Simulation summary

Calculations on Bi2MgMn (No. 129) with DFT (PBEsol) yield a calculated band gap of 0.0 eV.
Calculations on a 2D sheet of GaInS3 (using the InGaSe3 cell parameters) with HSE03 yield a calculated band gap of 1.3 eV.
Calculations on Al2GeSiO7 (Cm) with SevenNet-0 (machine-learned potential) (remark: without LO-TO splitting) yield a top optical phonon of 1082 cm⁻¹.
Calculations on GaIr3 (No. 221) with AM05 yield an energy of formation of 0.0 eV per atom.
Calculations on Ba2HfO6Zr (No. 123) with LAK yield a mean electron mass of 0.49 electron masses.
Calculations on a 2D sheet of ordered HfS1.25Se0.75 with hybrid DFT (HSE06) yield an electron affinity of 4.9 eV.
With DFT (PBEsol), we obtain for ordered Ge0.2Si0.8C (No. 160) (pressure: 5 GPa) a volume of 11 Å³ per atom.
Calculations on O6Pb2TiZr (No. 25) (+1% biaxial strain parallel to (001)) with DFT (PBEsol) yield a longest distance from Pb to its first shell of neighbours of 2.932 Å and a strain normal to the (001) plane of -1.416 %.
Calculations on As2Ba2O2Zn3 (No. 139) (using the Sr2Zn3As2O2 cell parameters) with DFT (PBEsol) yield a mean distance to the nearest neighbour of 2.380 Å and a mean distance from the Ba site to its 4 nearest neighbours of 2.649 Å.
With DFT (PBE), we obtain for a 2D sheet of S4Se2Sn2Ti a lattice constant a of 3.674 Å, a lattice constant b of 19.22 Å, a mean distance to the nearest neighbour of 2.535 Å and a height between the outermost atoms of 3.127 Å.
Calculations on S2Se2SnTi (No. 6) with PBE+D3(BJ) yield a density of 4.822 g/cm³, a mean distance to the nearest neighbour of 2.506 Å, a lattice constant a of 5.878 Å, a lattice constant b of 3.535 Å, a lattice constant c of 6.442 Å and a β of the conventional cell of 90.51 °.
With DFT (PBEsol), we obtain for CuRh (No. 156) a resistivity times mean free path, ρλ (in the basal plane) of 6.605 10⁻¹⁶ Ω m² and a resistivity times mean free path, ρλ (along c) of 8.654 10⁻¹⁶ Ω m².